| crystal | case | theory | Ru charge in Knizia's intrinsic atomic orbital scheme [e] | intrinsic atomic orbital charge on the acetate ligand [e] | average IAO charge per water ligand [e] | average intrinsic atomic orbital (IAO) charge per OH ligand [e] | charge of the most positive hydrogen atom in the intrinsic atomic orbital basis [e] | atomic spin population of ruthenium |
|---|---|---|---|---|---|---|---|---|
| [Ru(C2H3O2)(OH)3(H2O)2] in aqueous solution | octahedral, triplet, ligand bound by 1 carboxyl O; ligand, in any protonation state: acetate | ωB97M-V/SMD//B3LYP-D4 with no outer waters | 1.65 | -0.60 | 0.14 | -0.44 | 0.444 | 1.60 |